Task: estimate the r2SCAN+rVV10 result for a bilayer of ZrSSe (Se-Zr-S from the bottom) on PtSe2 in AbC BcA stacking (sites lettered from the bottom, anions in capitals, strained to a common lattice) (remark: not checked against measurements).
Answer: valence-band maximum (VBM) energy referenced to the upper vacuum level, at a fraction 0.21 of the path from Γ to K -5.892 eV, VBM weight on layer 1 from the bottom 84 %, VBM weight on layer 2 from the bottom 16 %, conduction band edge at M with respect to the vacuum level above the slab -5.175 eV, share of the CBM partial charge density in layer 1 from the bottom 1 % and share of the CBM partial charge density in layer 2 from the bottom 99 %

Q: What does rev-vdW-DF2 give for a heterostructure of monolayer ZrS2 on polar monolayer CuBiP2S6 (√3×√3 on 1×1 cells, rotated by 30°, the polar layer strained to fit, the polar layer's dipole towards ZrS2, which lies on its side with the Cu) (remark: not checked against measurements)?
A: The VBM relative to the vacuum level above is -6.161 eV and the conduction band edge E_c relative to the vacuum level on the upper side is -5.503 eV.

Q: What does r2SCAN+rVV10 give for a bilayer of ZrSSe (S-Zr-Se from the bottom) on ZrSSe (Se-Zr-S from the bottom) in AcB CaB stacking (sites lettered from the bottom, anions in capitals) (remark: not checked against measurements)?
A: The VBM at Γ relative to the vacuum level above is -6.249 eV, the VBM weight on layer 1 from the bottom is 47 %, the VBM weight on layer 2 from the bottom is 53 %, the conduction band edge at M with respect to the vacuum level above the slab is -5.224 eV, the share of the CBM partial charge density in layer 1 from the bottom is 62 % and the share of the CBM partial charge density in layer 2 from the bottom is 38 %.

Q: What does rev-vdW-DF2 with spin-orbit coupling give for a SnS2-supported PtSSe layer (Se-Pt-S bottom to top) in AbC BcA registry (sites lettered from the bottom, anions in capitals, strained to a common lattice) (remark: not checked against measurements)?
A: The valence-band maximum (VBM) energy referenced to the upper vacuum level, at a fraction 0.41 of the path from Γ to K is -6.425 eV, the VBM weight on layer 1 from the bottom is 1 %, the VBM weight on layer 2 from the bottom is 99 %, the conduction band edge at M with respect to the vacuum level above the slab is -6.074 eV, the share of the CBM partial charge density in layer 1 from the bottom is 96 % and the share of the CBM partial charge density in layer 2 from the bottom is 4 %.

Task: estimate the r2SCAN+rVV10 result for a bilayer of GaSe-type GaInS2 (S-In-Ga-S from the bottom) on PtSe2 in AbC AbbA stacking (sites lettered from the bottom, anions in capitals, strained to a common lattice) (remark: not checked against measurements).
Answer: valence-band maximum (VBM) energy referenced to the upper vacuum level, at a fraction 0.25 of the path from Γ to K -5.426 eV, VBM weight on layer 1 from the bottom 82 %, VBM weight on layer 2 from the bottom 18 %, CB minimum w.r.t. the vacuum above the top surface (k at 0.48 of Γ→M) -3.883 eV, share of the CBM partial charge density in layer 1 from the bottom 94 % and share of the CBM partial charge density in layer 2 from the bottom 6 %

Task: estimate the HSE06 on r2SCAN+rVV10 geometries result for a parallel bilayer of CdI2-type ZnBr2 on SnS2 in AbC BcA stacking (sites lettered from the bottom, anions in capitals, strained to a common lattice) (remark: not checked against measurements).
Answer: VBM with respect to the top-side vacuum level (at 0.32 of the way from Γ to M) -7.398 eV, VBM weight on layer 1 from the bottom 98 %, VBM weight on layer 2 from the bottom 2 %, conduction band edge at M with respect to the vacuum level above the slab -4.941 eV, share of the CBM partial charge density in layer 1 from the bottom 99 % and share of the CBM partial charge density in layer 2 from the bottom 1 %

Task: estimate the optB86b-vdW result for a bilayer of GaSe-type Ga2SSe (S-Ga-Ga-Se from the bottom) on ZrS2 in AbC BccB stacking (sites lettered from the bottom, anions in capitals, strained to a common lattice) (remark: not checked against measurements).
Answer: VBM relative to the vacuum level above -5.973 eV and conduction band edge E_c relative to the vacuum level on the upper side -5.159 eV

Task: estimate the rev-vdW-DF2 result for a 5-layer stack of H-MoTe2 in AbA CaC AbA BcB CaC stacking (sites lettered from the bottom, anions in capitals) (remark: not checked against measurements).
Answer: VBM relative to the vacuum level above -5.063 eV and conduction band edge E_c relative to the vacuum level on the upper side -4.290 eV

Q: What does HSE06 on r2SCAN+rVV10 geometries give for an AbbA CbbC In2SSe homobilayer of GaSe-type layers, sequence S-In-In-Se / Se-In-In-S from the bottom up (sites lettered from the bottom, anions in capitals) (remark: not checked against measurements)?
A: The valence-band maximum (VBM) energy referenced to the upper vacuum level, at a fraction 0.22 of the path from Γ to K is -6.474 eV, the VBM weight on layer 1 from the bottom is 50 %, the VBM weight on layer 2 from the bottom is 50 %, the conduction band edge at Γ with respect to the vacuum level above the slab is -4.453 eV, the share of the CBM partial charge density in layer 1 from the bottom is 50 % and the share of the CBM partial charge density in layer 2 from the bottom is 50 %.

Task: estimate the r2SCAN+rVV10 result for single-layer α-In2Se3-structured Al2S2Se with atomic planes S/Al/Se/Al/S from the bottom up (relaxed from a polar start, fourfold metal below and sixfold above) (remark: not checked against measurements; another form is lower than the polar one).
Answer: VBM at Γ relative to the vacuum level above -6.958 eV and conduction band edge at M with respect to the vacuum level above the slab -5.177 eV

Q: What does rev-vdW-DF2 give for a bilayer of H-WSeTe (Se-W-Te from the bottom) on H-WSeTe (Te-W-Se from the bottom) in AbA CbC stacking (sites lettered from the bottom, anions in capitals) (remark: not checked against measurements)?
A: The VBM relative to the vacuum level above is -4.339 eV and the conduction band edge E_c relative to the vacuum level on the upper side is -3.502 eV.

Q: What does HSE06 on r2SCAN+rVV10 geometries give for a bilayer of SnSSe (S-Sn-Se from the bottom) on SnSSe (Se-Sn-S from the bottom) in AcB CbA stacking (sites lettered from the bottom, anions in capitals) (remark: not checked against measurements)?
A: The VBM with respect to the top-side vacuum level (at 0.08 of the way from Γ to M) is -6.590 eV, the VBM weight on layer 1 from the bottom is 50 %, the VBM weight on layer 2 from the bottom is 50 %, the conduction band edge at M with respect to the vacuum level above the slab is -5.062 eV, the share of the CBM partial charge density in layer 1 from the bottom is 50 % and the share of the CBM partial charge density in layer 2 from the bottom is 50 %.

Q: What does LDA give for a bilayer of GaSe-type GaInSe2 (Se-In-Ga-Se from the bottom) on ZrSe2 in AbC AccA stacking (sites lettered from the bottom, anions in capitals, strained to a common lattice) (remark: not checked against measurements)?
A: The VBM relative to the vacuum level above is -5.469 eV and the conduction band edge E_c relative to the vacuum level on the upper side is -5.054 eV.

Q: What does rev-vdW-DF2 with spin-orbit coupling give for the AbbA BcA-stacked HfSSe/GaSe heterobilayer with HfSSe on top (Se-Hf-S from the bottom) (sites lettered from the bottom, anions in capitals, strained to a common lattice) (remark: not checked against measurements)?
A: The valence-band maximum (VBM) energy referenced to the upper vacuum level, at a fraction 0.14 of the path from Γ to K is -5.879 eV, the VBM weight on layer 1 from the bottom is 77 %, the VBM weight on layer 2 from the bottom is 23 %, the conduction band edge at M with respect to the vacuum level above the slab is -5.149 eV, the share of the CBM partial charge density in layer 1 from the bottom is 0.00 % and the share of the CBM partial charge density in layer 2 from the bottom is 100 %.

Task: estimate the optB86b-vdW result for a bilayer of GaSe-type GaInS2 (S-In-Ga-S from the bottom) on HfSe2 in AbC AbbA stacking (sites lettered from the bottom, anions in capitals, strained to a common lattice) (remark: not checked against measurements).
Answer: VBM relative to the vacuum level above -5.296 eV and conduction band edge E_c relative to the vacuum level on the upper side -4.825 eV

Task: estimate the r2SCAN+rVV10 result for a single quintuple layer of Al2SeTe2 in the α-In2Se3 type with Se-Al-Te-Al-Te atomic sheets from the bottom (the polar form is the one with its fourfold metal below, in the reversed form with its fourfold metal above, on the polar form's lattice) (remark: not checked against measurements).
Answer: VBM at Γ relative to the vacuum level above -4.345 eV and CB minimum w.r.t. the vacuum above the top surface (k at 0.96 of Γ→M) -3.094 eV

Q: What does LDA give for an AP-stacked heterobilayer of GaSe-structured InS over ZrSe2 with the AbC AccA stacking sequence (sites lettered from the bottom, anions in capitals, strained to a common lattice) (remark: not checked against measurements)?
A: The VBM relative to the vacuum level above is -5.816 eV and the conduction band edge E_c relative to the vacuum level on the upper side is -5.420 eV.

Q: What does optB86b-vdW give for a parallel bilayer of Sb2Te3 in AbCaB CaBcA stacking (sites lettered from the bottom, anions in capitals) (remark: not checked against measurements)?
A: The VBM relative to the vacuum level above is -4.852 eV and the conduction band edge E_c relative to the vacuum level on the upper side is -4.429 eV.

Q: What does rev-vdW-DF2 give for a 6-layer WS2 film with stacking AbA BcB CaC BcB AbA BcB, lettered from the bottom (sites lettered from the bottom, anions in capitals) (remark: not checked against measurements)?
A: The VBM relative to the vacuum level above is -5.329 eV and the conduction band edge E_c relative to the vacuum level on the upper side is -4.287 eV.

Task: estimate the r2SCAN result for an NbOI2-type monolayer of HfOCl2 (relaxed from a polar start) (remark: not checked against measurements; it has no polar well).
Answer: VBM relative to the vacuum level above -7.395 eV and conduction band edge E_c relative to the vacuum level on the upper side -4.357 eV

Q: What does r2SCAN+rVV10 give for a bilayer of α-In2Se3-type In2Te3 (fourfold side down) on α-In2Se3-type In2Te3 (fourfold side up) in AcBbA CbBaC stacking (sites lettered from the bottom, anions in capitals) (remark: not checked against measurements)?
A: The VBM with respect to the top-side vacuum level (at 0.29 of the way from Γ to M) is -5.789 eV, the VBM weight on layer 1 from the bottom is 50 %, the VBM weight on layer 2 from the bottom is 50 %, the conduction band edge at Γ with respect to the vacuum level above the slab is -4.996 eV, the share of the CBM partial charge density in layer 1 from the bottom is 50 % and the share of the CBM partial charge density in layer 2 from the bottom is 50 %.

Q: What does HSE06 on r2SCAN+rVV10 geometries give for a bilayer of HfSSe (S-Hf-Se from the bottom) in AbC AcB stacking (sites lettered from the bottom, anions in capitals) (remark: not checked against measurements)?
A: The VBM at Γ relative to the vacuum level above is -6.355 eV, the VBM weight on layer 1 from the bottom is 36 %, the VBM weight on layer 2 from the bottom is 64 %, the conduction band edge at M with respect to the vacuum level above the slab is -4.879 eV, the share of the CBM partial charge density in layer 1 from the bottom is 52 % and the share of the CBM partial charge density in layer 2 from the bottom is 48 %.

Task: estimate the HSE06 on r2SCAN+rVV10 geometries result for a 6-layer stack of WSe2 in AbA CaC AbA CaC AbA BcB stacking (sites lettered from the bottom, anions in capitals) (remark: not checked against measurements).
Answer: VBM at Γ relative to the vacuum level above -5.288 eV, VBM weight on layer 1 from the bottom 2 %, VBM weight on layer 2 from the bottom 13 %, VBM weight on layer 3 from the bottom 27 %, VBM weight on layer 4 from the bottom 29 % and VBM weight on layer 5 from the bottom 22 %

Q: What does LDA give for a 5-layer stack of MoSe2 in AbA CaC BcB CaC AbA stacking (sites lettered from the bottom, anions in capitals) (remark: not checked against measurements)?
A: The VBM relative to the vacuum level above is -5.256 eV and the conduction band edge E_c relative to the vacuum level on the upper side is -4.439 eV.

Task: estimate the rev-vdW-DF2 with spin-orbit coupling result for a SnSSe/GaSe van der Waals bilayer in AbbA BaC stacking, upper SnSSe layer with Se facing GaSe, S facing vacuum and Sn in between (sites lettered from the bottom, anions in capitals, strained to a common lattice) (remark: not checked against measurements).
Answer: valence-band maximum (VBM) energy referenced to the upper vacuum level, at a fraction 0.21 of the path from Γ to K -6.281 eV, VBM weight on layer 1 from the bottom 82 %, VBM weight on layer 2 from the bottom 18 %, conduction band edge at M with respect to the vacuum level above the slab -5.703 eV, share of the CBM partial charge density in layer 1 from the bottom 4 % and share of the CBM partial charge density in layer 2 from the bottom 96 %

Q: What does PBEsol give for 1L-Ga2Te3 (α-In2Se3 type) (relaxed from a polar start, fourfold metal below and sixfold above) (remark: not checked against measurements; the polar form is unstable; another form is lower than the polar one)?
A: The VBM relative to the vacuum level above is -5.097 eV and the conduction band edge E_c relative to the vacuum level on the upper side is -4.947 eV.

Q: What does rev-vdW-DF2 with spin-orbit coupling give for a bilayer of GaSe-type GaInS2 (S-In-Ga-S from the bottom) on GaSe in AbbA BaaB stacking (sites lettered from the bottom, anions in capitals, strained to a common lattice) (remark: not checked against measurements)?
A: The valence-band maximum (VBM) energy referenced to the upper vacuum level, at a fraction 0.18 of the path from Γ to K is -5.648 eV, the VBM weight on layer 1 from the bottom is 80 %, the VBM weight on layer 2 from the bottom is 20 %, the conduction band edge at Γ with respect to the vacuum level above the slab is -4.611 eV, the share of the CBM partial charge density in layer 1 from the bottom is 12 % and the share of the CBM partial charge density in layer 2 from the bottom is 88 %.

Q: What does r2SCAN+rVV10 give for an antiparallel bilayer of CdI2-type ZnBr2 on GaSe in AbbA CbA stacking (sites lettered from the bottom, anions in capitals, strained to a common lattice) (remark: not checked against measurements)?
A: The valence-band maximum (VBM) energy referenced to the upper vacuum level, at a fraction 0.21 of the path from Γ to K is -5.950 eV, the VBM weight on layer 1 from the bottom is 96 %, the VBM weight on layer 2 from the bottom is 4 %, the conduction band edge at M with respect to the vacuum level above the slab is -3.510 eV, the share of the CBM partial charge density in layer 1 from the bottom is 48 % and the share of the CBM partial charge density in layer 2 from the bottom is 52 %.

Q: What does rev-vdW-DF2 with spin-orbit coupling give for 4-layer GaS with stacking sequence AbbA-BccB-CbbC-AccA (sites lettered from the bottom, anions in capitals) (remark: not checked against measurements)?
A: The valence-band maximum (VBM) energy referenced to the upper vacuum level, at a fraction 0.10 of the path from Γ to K is -5.903 eV, the VBM weight on layer 1 from the bottom is 14 %, the VBM weight on layer 2 from the bottom is 36 %, the VBM weight on layer 3 from the bottom is 36 %, the VBM weight on layer 4 from the bottom is 14 % and the conduction band edge at Γ with respect to the vacuum level above the slab is -4.163 eV.

Task: estimate the optB86b-vdW result for a bilayer of GaSe-type GaInS2 (S-In-Ga-S from the bottom) on SnS2 in AbC AbbA stacking (sites lettered from the bottom, anions in capitals, strained to a common lattice) (remark: not checked against measurements).
Answer: VBM relative to the vacuum level above -6.217 eV and conduction band edge E_c relative to the vacuum level on the upper side -5.035 eV

Task: estimate the optB86b-vdW result for an antiparallel-stacked CdI2 bilayer in the AbC AcB configuration (sites lettered from the bottom, anions in capitals) (remark: not checked against measurements).
Answer: VBM relative to the vacuum level above -6.353 eV and conduction band edge E_c relative to the vacuum level on the upper side -4.115 eV

Task: estimate the optB86b-vdW result for a bilayer of GaSe-type Ga2SSe (S-Ga-Ga-Se from the bottom) on GaS in AbbA BaaB stacking (sites lettered from the bottom, anions in capitals, strained to a common lattice) (remark: not checked against measurements).
Answer: VBM relative to the vacuum level above -5.825 eV and conduction band edge E_c relative to the vacuum level on the upper side -3.878 eV